Computed values

Task: estimate the DFT-LDA result for GeSb$_{2}$S$_{2}$Te$_{2}$ [R3m, #160] (biaxial ε$_{∥}$ = +3%, (0001) plane).
Answer: theoretical band gap 0.50 eV

Task: estimate the HSE06@PBE result for HfS3 [P21/m] (-3% uniaxial strain along [001], other dimensions held).
Answer: theoretical band gap 1.96 eV
Experimentally, unstrained HfS3 (ZrSe3 type, P21/m) has an optical gap of 1.95 eV (diffuse reflectance spectroscopy).